MgMnTe2 (#164) / HSEsol / calculated min. direct gap: 2.18 eV / density: 5.55 g/cm3 / decomposition energy (negative if stable): 20 meV atom⁻¹